First-principles data

We ran r2SCAN+U on NbVO4 (P2/c) and found that its mh at 9° to [001] is 4.5 m₀, its effective mass of holes in the b direction is 7.2 m₀ and its m* of holes at 9° from the normal to (100) is 11 m₀.

We ran r2SCAN+rVV10 on C10H12Br10S8 (P-1) and found that its m* of holes at 19° from the normal to (100) is 0.99 m₀, its hole effective mass at 18° from the b axis is 3.9 m₀ and its hole effective mass at 6° from the normal to the ab plane is 5.7 m₀.

When Sr2LaPaS6 (R3) is calculated with r2SCAN+rVV10, the basal-plane hole effective mass is 5.2 m₀ and the hole effective mass along c is 6.0 m₀.

We ran DFT-r2SCAN on Li2WO3(TeO3) (P21/c) and found that its m* of holes at 6° from the normal to (100) is 1.1 m₀, its mh at 6° to [001] is 1.9 m₀ and its effective mass of holes in the b direction is 4.5 m₀.

We ran r2SCAN+rVV10 on LiSbBr6 (C2/m) and found that its m* of holes at 19° from the normal to (100) is 2.1 m₀, its effective mass of holes in the b direction is 5.8 m₀ and its mh at 19° to [001] is 9.5 m₀.

We ran r2SCAN+rVV10 on Rb5LiO2Te (P4/mmm) and found that its basal-plane hole effective mass is 1.7 m₀.

When CaLaH5 (I41md) is calculated with DFT-r2SCAN, the basal-plane hole effective mass is 0.46 m₀ and the hole effective mass along c is 0.45 m₀.

We ran r2SCAN+rVV10 on C7H4OCl2 (P21) and found that its hole eff. mass (a direction) is 1.4 m₀, its effective mass of holes in the b direction is 5.6 m₀ and its mh* (⊥ ab plane) is 30 m₀.

When Ag5Cl2F3 (C2/m) is calculated with DFT-r2SCAN, the effective mass of holes in the b direction is 1.3 m₀, the hole effective mass at 24° from the normal to the ab plane is 2.0 m₀ and the effective hole mass 2° away from the [10−1] direction is 3.8 m₀.

When Na2Sr3PbO6 (C2/m) is calculated with DFT-r2SCAN, the hole effective mass at 19° from the normal to the ab plane is 2.4 m₀, the effective mass of holes in the b direction is 4.4 m₀ and the effective mass of holes at 19° to the a-axis is 6.0 m₀.

We ran r2SCAN+rVV10 on PtSeS (P21/m) and found that its hole eff. mass (a direction) is 0.46 m₀, its hole effective mass along c is 1.3 m₀ and its effective mass of holes in the b direction is 1.4 m₀.

We ran r2SCAN+rVV10 on C30H14F10 (P-1) and found that its effective hole mass 3° away from the [11−1] direction is 0.23 m₀, its hole effective mass at 19° from the b axis is 1.9 m₀ and its effective mass of holes at 21° to the a-axis is 44 m₀.

When MnIn2Cl2F2 (C2/m) is calculated with r2SCAN+U+rVV10, the effective mass of holes at 14° to the a-axis is 0.77 m₀, the effective mass of holes in the b direction is 1.0 m₀ and the hole effective mass at 14° from the normal to the ab plane is 3.8 m₀.

We ran DFT-r2SCAN on CsKSiO3 (P-1) and found that its effective hole mass 13° away from the [01−1] direction is 5.0 m₀, its effective hole mass 17° away from the [1−1−1] direction is 11 m₀ and its effective hole mass 14° away from the [101] direction is 22 m₀.

When RbAg2TeBr8 (P-1) is calculated with r2SCAN+rVV10, the hole effective mass at 4° from the b axis is 1.6 m₀, the m* of holes at 23° from the normal to (100) is 7.9 m₀ and the effective hole mass 18° away from the [1−11] direction is 21 m₀.

We ran r2SCAN+rVV10 on CsMgI3 (P63/mmc) and found that its basal-plane hole effective mass is 0.89 m₀ and its hole effective mass along c is 1.6 m₀.

We ran r2SCAN+U on CrNb2O6 (P42/mnm) and found that its basal-plane hole effective mass is 1.2 m₀.

When CaSc2O4 (Pnma) is calculated with DFT-r2SCAN, the hole eff. mass (a direction) is 1.4 m₀, the hole effective mass along c is 2.3 m₀ and the effective mass of holes in the b direction is 4.7 m₀.

When ScAsSe (Pnma) is calculated with DFT-r2SCAN, the effective mass of holes in the b direction is 0.27 m₀, the hole eff. mass (a direction) is 0.29 m₀ and the hole effective mass along c is 2.3 m₀.

We ran DFT-r2SCAN on SrCuAlSe3 (P21/m) and found that its effective mass of holes in the b direction is 0.32 m₀, its m* of holes at 12° from the normal to (100) is 4.3 m₀ and its mh at 12° to [001] is 16 m₀.

We ran DFT-r2SCAN on K2HgAcF8 (P-1) and found that its effective hole mass 2° away from the [10−1] direction is 19 m₀ and its effective mass of holes at 25° to the a-axis is 44 m₀.

When MgZn2Br6·6H2O (Immm) is calculated with r2SCAN+rVV10, the hole eff. mass (a direction) is 1.3 m₀, the hole effective mass along c is 13 m₀ and the effective mass of holes in the b direction is 15 m₀.

We ran r2SCAN+rVV10 on C3H9Cl2CuNO2 (P21/c) and found that its hole effective mass along c is 1.6 m₀.

We ran DFT-r2SCAN on Ca6N3IBr2 (P-3m1) and found that its basal-plane hole effective mass is 3.4 m₀ and its hole effective mass along c is 46 m₀.